trigonal CsK$_2$Sc(PO$_4$)$_2$ (0001) (space group P$\bar{3}$m1, trigonal) was studied in r2SCAN (remark: may be polar), where its surface energy γ equals 0.83 J/m2.
Within r2SCAN, cubic Ti$_3$AlO (100) (space group Pm$\bar{3}$m, cubic) is found to have a surface energy γ of 1.46 J/m2.
Within r2SCAN, monoclinic Na$_2$Au$_2$Sn (101) (space group C2/c, monoclinic) is found to have a surface energy γ of 0.51 J/m2.
orthorhombic Mg$_5$Cd$_6$ (131) (space group Cmmm, orthorhombic) was studied in r2SCAN, where its surface energy γ equals 0.59 J/m2.
Within r2SCAN, A15 Ta$_3$Sb (321) is found to have a surface energy γ of 2.14 J/m2.
Within r2SCAN+rVV10, tetragonal Pa$_2$Os (110) (space group I4/mcm, tetragonal) is found to have a surface energy γ of 2.05 J/m2.
monoclinic SrRhBi (100) (space group P2$_1$/c, monoclinic) was studied in r2SCAN, where its surface energy γ equals 0.52 J/m2.
Within r2SCAN, tetragonal Ba$_2$Ag$_3$InSn$_4$ (101) (space group P$\bar{4}$m2, tetragonal) is found to have a surface energy γ of 0.63 J/m2.